CH3N(CH3)CH2CHN(CH2)CH3/NiSi2(111) (Si-terminated) | r²SCAN+rVV10//rev-vdW-DF2 (remark: the same calculation in rev-vdW-DF2 missed its lab check) | formation energy referenced to gas-phase CH4, NH3 and H2: 5.88 eV
the gas-phase dissociative electron attachment e⁻ + SiFBrI → SiFBr⁻ + I | CCSD(T)//ωB97X-D3(BJ) (remark: not checked against measurements) | 0 K thermochemical threshold energy: 0.31 eV
bare tetragonal W2N(001), of the β-Mo2N type, reaction H2 → H* + H* (on the surface's metal atoms), A = 1.46 nm² per cell | RPBE//r²SCAN+rVV10 (remark: r2SCAN+rVV10 missed its lab check on barriers; its electronic state is in doubt; the adsorbed molecule has a nearly broken bond; the slab has a lower form) | Ea from the adsorbed state: 0.05 eV
tetragonal (P42/nmc) Hf0.25Zr0.75O2 with uncompensated vacancies on 3.12% of the O sites, stress-free, one quasi-random Zr24Hf8O62 cell | DFT (LDA) (remark: not checked against measurements) | mean high-frequency relative permittivity: 6.11
InSb, F incorporated on the Sb sublattice, using elemental reference phases for the atomic chemical potentials | hybrid DFT (HSE06) (remark: an unsure finite-size correction; not checked against measurements) | E_form (EF at midgap): -1.36 eV | lowest-formation-energy charge state at midgap: 2 e | formation energy in the +2 charge state with the Fermi level at the valence band maximum: -1.72 eV | formation energy in the 0 charge state with the Fermi level at the valence band maximum: -1.28 eV
the aqueous reaction H2O + [SiH2(OH)(BH3)]⁻ → SiH2(OH)2 + [BH4]⁻, undissociated molecules at 1 mol/L in pure water, no explicit solvent | ωB97M-V/C-PCM//B3LYP-D4 (remark: checked against only a few measurements) | Gibbs free energy change for the reaction at 25 °C: -100.9 kJ mol⁻¹
pristine GaN(10-10), etch step Br2(g) → Br (on 1 Ga) + Br (on 1 N) (Br2 breaking its Br-Br bond), simulation cell of 0.99 nm² | r²SCAN+rVV10 (remark: so low a frequency is only rough) | lower bound on the imaginary frequency of the transition state: 35 cm-1
a-InGaZnO4 (cooling rate 270 K/ps), In atom (bonded to 5 O; to 6 O without the defect; 3.96 Å from the defect) at interstitial H (charge -1; as a hydroxyl; nearest metals Zn at 2.4 Å, Ga at 2.4 Å, Ga at 2.8 Å, Ga at 3.4 Å and Ga at 3.6 Å) | DFT (r2SCAN) (remark: not checked against measurements; a learned potential made the glass; metals trap two of the electrons, and in HSE06 such forms are almost never as stable as charge +1; includes a lasting rearrangement of the glass; without the cell's charged background, about 0.2 eV higher per unit of positive charge; with the core hole its sign may differ) | initial-state In 1s core-level binding energy shift relative to the In average in the defect-free film: -0.43 eV | defect-induced initial-state shift in the In 1s binding energy of the same atom: -0.19 eV
alpha-AlF3 (01-12) slab with one surplus AlF3 formula unit on the surface, reaction Al* + 3 F* + 3 HI(g) → AlI3(g) + 3 HF(g) at the added Al atom (originally bonded to 5 F), surface area of 1.92 nm² per cell | rev-vdW-DF2//r²SCAN+rVV10 (remark: r2SCAN+rVV10 missed its lab check on which materials etch) | overall reaction energy per removed atom: 3.86 eV
Co (P6_3/mmc, #194), free-standing (10-10) slab, 0.64 nm thick,, 6 atomic layers thick, both Co surface layers 0.71 Å above the subsurface layer as cut, current in the [0001] direction at 300 K | RPBE on rescaled PBEsol geometries (remark: not checked against measurements) | ballistic conductance divided by width (Gb/W): 7.59 G₀/nm | ballistic electrical conductance divided by cross-section area: 0.900 ×10¹⁵ S/m² | ballistic conductance per unit area relative to bulk: 0.674 | σ/σ_bulk (same constant τ): 0.666 | relative contribution of the majority spin channel to the total ballistic conductance: 47 %
β-Si3N4(0001) covered with NH2 (6.0 nm⁻²) and NH (6.0 nm⁻²), band of the rock of NH2 bonded to Si (4 modes per cell) at the reacting site before the step N-H* + SiMe3(NMe2) → N-SiMe2(NMe2)* + CH4, in-plane cell area of 1.5 nm² | DFT (PBEsol) (remark: not checked against measurements) | infrared intensity I⊥ (per cell, field perpendicular to the surface plane): 2.5 km/mol
MgPd5P (P4/mmm, #123) | DFT (PBEsol) (remark: not checked against measurements) | ρλ along the a axis at constant λ: 21.2 ×10⁻¹⁶ Ω m² | product of bulk resistivity and electron mean free path for current along c, with constant mean free path: 13.8 ×10⁻¹⁶ Ω m² | direction-averaged ρ₀λ product (constant mean free path approximation): 18.0 ×10⁻¹⁶ Ω m²
HfZrO4 (P-1), Au on Zr's site, an ordered alloy | hybrid DFT (HSE06) | shortest Au–O bond length, q = +1: 1.94 angstrom | Au displacement from the ideal lattice site, charge state +1: 0.29 angstrom | shortest Au–O bond length, q = -1: 1.94 angstrom | Au displacement from the ideal lattice site, charge state -1: 0.78 angstrom | shortest Au–O bond length, q = -2: 2.05 angstrom | Au displacement from the ideal lattice site, charge state -2: 0.70 angstrom
Cl substituting for Al at the (211) twin boundary in θ-CuAl2, one solute atom per 0.74 nm² | DFT (r2SCAN) (remark: not checked against measurements) | change in Griffith work of interfacial separation per solute atom (Rice-Wang, negative if embrittling), solute kept at the site where cleavage finds it: -1.86 eV | ΔW_sep per unit area, no solute redistribution after cleavage: -0.40 J/m^2 | ΔE_seg,surf vs substitutional site in bulk CuAl2, as-cleaved solute position, negative if bound: -2.55 eV
m-ZrO2, pair made of H in an interstitial position and Al incorporated on the Zr sublattice, charge -2, atom: Al with 5 O at 1.86 to 2.04 Å, part of the defect | PBEsol ΔSCF on r²SCAN geometries (remark: such values missed their lab check, which had only other elements) | Al 2p core-level binding energy shift relative to substitutional Al on the Zr site in charge state -1: -0.47 eV
one iodine atom incorporated on the niobium sublattice of NbSi2 at 1.2 Å below the silicon-terminated (10-12) face, off-site relaxation of I | RPBE on rescaled rev-vdW-DF2 geometries (remark: the same calculation in rev-vdW-DF2 missed its lab check on pure metals; a host atom moved far off its site) | substitution energy of I for Nb (I referenced to gas-phase HI minus ½ H2, Nb to solid Nb): 1.67 eV
Si (Fd-3m), Ge on Si's site at the 30° Shockley partial, Burgers vector 1/6⟨112⟩, line along ⟨110⟩, glide plane (111), core structure: glide set, with its core atoms paired along the line, one defect per 15.4 Å of line | DFT (r2SCAN) | nearest-neighbor distance of Ge in bulk, q = 0: 2.39 angstrom | Löwdin partial charge of Ge in the bulk for the 0 charge state: -0.08 e | relaxation volume Ω_rel in the bulk for charge state 0: 2.2 Å^3
Mo((CH3)3CN)2(N(CH3)2)2 adsorbed on Mo(110) precovered with 4.6 NH per nm², in-plane cell area 1.75 nm² | r²SCAN+rVV10//rev-vdW-DF2 (remark: the same calculation in rev-vdW-DF2 missed its lab check on clean surfaces) | adsorption energy (negative values indicate binding): -3.97 eV | weakening of adsorption relative to the clean surface (positive if weaker): 1.30 eV
aqueous ligand substitution [MoO2(OH)2(H2O)] + H2O2 → [MoO2(O2)(H2O)2] + H2O, ligand, in any protonation state: peroxide | DLPNO-CCSD(T)/CBS//B3LYP-D4 plus ωB97M-V/SMD solvation with no outer waters (remark: not checked against measurements, and ωB97M-V/SMD's mean absolute error on binding constants is 8.1 log units) | log K value for the reaction at 25 °C: 2.5
Al (Fm-3m, #225), substitutional Mn on the Al site at the maximum of the generalized stacking fault energy (GSFE) curve for 1/6[11-2] slip on the (111) plane | DFT (r2SCAN) (remark: not checked against measurements) | ΔE_seg (site adjacent to the fault plane, nearest position, negative = segregation favored): 0.051 eV | segregation energy at the lowest-energy site near the fault (negative = bound): 0.001 eV | Δγ per 1% of sites (dilute random solution estimate): 3.4 mJ/m²
gaseous SiF2(OH)2, name: difluorodihydroxysilane | ωB97M-V//ωB97X-D3(BJ) (remark: not checked against measurements) | IP_vert: 13.04 eV | adiabatic ionisation energy: 11.96 eV
R3m InGaZnO4 with 2.78% of the O atoms replaced by H (1.4×10²¹ cm⁻³), crystal with Ga and Zn in separate layers, periodic array of neutral dopants, site beside 1 Ga and 3 Zn, at the undoped r2SCAN lattice, site symmetry m, no spin-orbit coupling | TASK on r²SCAN geometries (remark: the same calculation in HSE06 missed its lab check) | Fermi energy EF above the valence-band maximum (VBM): 3.966 eV | blue shift of the absorption edge: 1.310 eV | electron optical effective mass: 0.527 m_0 | ωp (unscreened): 1.89 eV
gas-phase dissociation Ta(NMe2)2 → Ta(NMe2) + NMe2 | ωB97M-V//ωB97X-D3(BJ) (remark: not checked against measurements) | bond strength (BDE, 0 K): 3.87 eV
gaseous GeCl2(NMe2)2, name: dichlorobis(dimethylamino)germane | ωB97M-V//ωB97X-D3(BJ) | weight of N-centered 2p orbitals in the vertical-ionization hole orbital: 70 % | weight of H-centered 1s orbitals in the vertical-ionization hole orbital: 17 % | weight of Cl-centered 3p orbitals in the vertical-ionization hole orbital: 5 % | weight of C-centered 2p orbitals in the vertical-ionization hole orbital: 4 % | r_rms of the orbital vacated on vertical ionisation: 1.8 angstrom
Ge dangling bond (backed by two Si and one Ge) with added H near the interface of SiO2 on relaxed Si0.5Ge0.5(001), Si0.5Ge0.5 side of interface 2, d = 0.5 Å | HISS (remark: one site in one model; shallow levels aren't counted; a lower structure may be missing) | stable charge state across the Si0.5Ge0.5 band gap: 0.00 e
conversion of the ring substituent C(CH)(CH3) to C(C)(CH3) in adsorbed cyclo[C(C(CH)(CH3))CHCHC(CH2)CHCH], with release of H* onto Ru(10-11) | harmonic transition-state theory on RPBE//rev-vdW-DF2 | log10(kf/s⁻¹) at 200 °C: 8.4 | log10(kf/s⁻¹) at 300 °C: 9.2 | log10(kf/s⁻¹) at 400 °C: 9.7 | base-10 logarithm of the per-site reverse rate constant in s⁻¹ at 300 °C and unit coverages: 6.4
Ti on Ga's site near the interface of amorphous Al2O3 on amorphous InGa3Zn2O8, 2.2 Å into the amorphous InGa3Zn2O8 from interface 1 | DFT (r2SCAN) (remark: one site in one model; shallow levels aren't counted) | charge state stable throughout the band gap of amorphous InGa3Zn2O8: 1 e
CoB (Pnma, #62) | rev-vdW-DF2 | phonon cutoff frequency ν_max, excluding LO–TO splitting: 751 cm-1 | E_ZPE: 0.075 eV per atom | vibrational contribution to the molar entropy at 298 K, per mole of formula units: 30.9 J/(mol K)
Al3V (I4/mmm), 0.2 at.% excess Al, D022 structure | RPBE + dilute-defect thermodynamics (remark: the same calculation in r2SCAN missed its lab check on diffusion in compounds; a lower path may exist) | c-axis effective activation energy for diffusion mediated by Al interstitials at 300 °C, E_f + Em: 5.36 eV | c-axis effective activation energy for diffusion mediated by V interstitials at 300 °C, E_f + Em: 7.76 eV
4H-SiC (P63mc), Al on Si's site next to interstitial O, 4H polytype, charge -1, on the Si site with 4 C at 1.88 to 1.89 Å, atom: Al with 4 C at 1.99 to 2.07 Å and 1 O at 2.20 Å, part of the defect | DFT (r2SCAN) | QTAIM atomic charge of Al in the ground state: 2.32 e
ordered Mg0.5Cd0.5Ag (Fm-3m, #225) | RPBE + Boltzmann transport (remark: the same calculation in r2SCAN missed its lab check) | λ_mfp at 295 K, from ρλ/ρe-ph: 18.3 nm | current-weighted electron mean free path at 295 K: 19.1 nm
dried amorphous SiO2, with strained, exposed Si and 1.4 free OH per nm², C atom (in C2H6N; bonded to 3 H and N; one of 2 alike) of reacted Mo(NMe2)4 (split into C6H18MoN3 (on O) and C2H6N (on Si)), coverage 0.69 per nm² | PBEsol ΔSCF on r²SCAN+rVV10 geometries (remark: its lab check passed, but had no case like this; one small patch, and a learned potential made the glass; the surface is metastable, as it has a lower form; other products may be lower) | C 1s core ionization energy (relative to the vacuum level of the surface with no adsorbate, calibrated using one experimental peak): 290.94 eV